PET-OMat-S+D3(BJ) (machine-learned potential) predicts that monoclinic Hf3Pt2Se10 in C2/m has a formation energy per atom of -0.92 eV per atom.
r2SCAN gives hexagonal HoCuPb in P63mc a formation energy per atom of -0.58 eV per atom.